When Be(CN)2 (P42nm) is calculated with the Bethe-Salpeter equation for an X-ray absorption spectrum (on r2SCAN's bands), the cross-section at the first peak of the Be K edge by the Bethe-Salpeter equation is 3.800 Mb.